Calculated properties

Calculations on RhZn3Ga (P213) with r²SCAN yield a calculated E<sub>g</sub> of 0.00 eV. Calculations on trigonal NiO<sub>6</sub>RuSb (P-31c) with r²SCAN+U yield an effective mass of holes in the a–b plane of 2.6 m_0 and a hole mass parallel to the c-axis of 4.8 m_0. Calculations on tetragonal Ga<sub>4</sub>SnSr<sub>2</sub>Zn<sub>3</sub> (P-4m2) with r²SCAN yield a Fermi-level DOS including spin-orbit effects of 0.27 per eV per atom. With r²SCAN, we obtain for tetragonal CuKNa<sub>4</sub>O<sub>2</sub>Se (P4/mmm) a 4p-projected electron count per Se site in the occupied bands of 5.3 and an occupied Se 4p band center relative to the valence band maximum of -1.23 eV. With r²SCAN, we obtain for Co2Ni9Zn (P4/mmm) a 3d-projected electron count per Co site in the occupied bands of 7.7, a centroid of the occupied Co 3d PDOS (E<sub>F</sub> = 0) of -3.02 eV, a 3d-projected electron count per Ni site in the occupied bands of 8.8, a centroid of the occupied Ni 3d PDOS (E<sub>F</sub> = 0) of -2.32 eV, a 3d-projected electron count per Zn site in the occupied bands of 10 and a centroid of the occupied Zn 3d PDOS (E<sub>F</sub> = 0) of -7.42 eV. Calculations on monoclinic Cl<sub>6</sub>CuFe<sub>2</sub> (Cc) with r²SCAN+U+rVV10 yield a volume per atom of 23.9 A^3/atom. With r²SCAN, we obtain for Zr3Rh2 (P4/mmm) a volume per atom of 18.7 A^3/atom. With r²SCAN, we obtain for NbNi2Zn2 (Cmmm) a 4d-projected electron count per Nb site in the occupied bands of 4.4, a centroid of the occupied Nb 4d PDOS (E<sub>F</sub> = 0) of -2.53 eV, a 3d-projected electron count per Ni site in the occupied bands of 8.9, a centroid of the occupied Ni 3d PDOS (E<sub>F</sub> = 0) of -2.06 eV, a 3d-projected electron count per Zn site in the occupied bands of 10 and a centroid of the occupied Zn 3d PDOS (E<sub>F</sub> = 0) of -7.52 eV. With r²SCAN, we obtain for orthorhombic Au<sub>10</sub>Cu<sub>2</sub>Sr (Fmmm) an average atomic basin volume of strontium from Bader analysis of 17.5 Å³, an average atomic basin volume of copper from Bader analysis of 11.6 Å³ and an average atomic basin volume of gold from Bader analysis of 19.7 Å³. With r²SCAN+U, we obtain for Na2NpCl5 (Cmcm) a net magnetic moment μ of 0.50 μB per atom. With r²SCAN, we obtain for tetragonal AgHf<sub>2</sub>Zn (P4mm) an average atomic basin volume of hafnium from Bader analysis of 18.3 Å³, an average atomic basin volume of silver from Bader analysis of 20.6 Å³ and an average atomic basin volume of zinc from Bader analysis of 16.7 Å³. Calculations on orthorhombic C<sub>4</sub>IrY<sub>3</sub> (Immm) with r²SCAN yield an Y-4d N(E<sub>F</sub>) per eV per Y atom of 0.41, an Ir-5d N(E<sub>F</sub>) per eV per Ir atom of 0.39 and a C-2p N(E<sub>F</sub>) per eV per C atom of 0.21. Calculations on orthorhombic BaCuP (Cmcm) with HSE06 yield a calculated minimum vertical gap between the valence and conduction bands of 0.58 eV, a calculated band gap including spin-orbit coupling of 0.38 eV and a calculated min. direct gap (incl. SOC) of 0.55 eV. With r²SCAN+rVV10, we obtain for Y3In3TiS8 (R-3m) a bulk modulus B of 41 GPa. Calculations on NiGaSb (F-43m) with r²SCAN yield a centroid of the occupied Sb 5s PDOS (E<sub>F</sub> = 0) of -10.11 eV, a 5p-projected electron count per Sb site in the occupied bands of 3.3 and a centroid of the occupied Sb 5p PDOS (E<sub>F</sub> = 0) of -4.34 eV. With r²SCAN, we obtain for Au2PdIn (F-43m) a bare plasma frequency ω<sub>pl</sub> of 8.37 eV, a root mean square (RMS) electron velocity on the Fermi surface of 12.2 ×10⁵ m/s and a resistivity–mean free path product (ρλ) of 8.59 ×10⁻¹⁶ Ω m².